First-principles data

diamond cubic silicon (Fd-3m), Sn–Fe complex (Sn<sub>Si</sub>–Fe<sub>i</sub>), charge +1, spin 3/2, about C2v symmetry, nucleus: Si with 4 Si at 2.35 to 2.36 Å, 4.77 Å from the atom with the most spin, mean of 2 alike
functional: DD-PBE0 on HSE06 geometries
remark: the isotropic part lacks core polarization
isotropic HFCC of ²⁹Si: 2.63 MHz
A<sub>dip</sub>(²⁹Si) (A∥ = A<sub>iso</sub> + 2A_dip): -0.12 MHz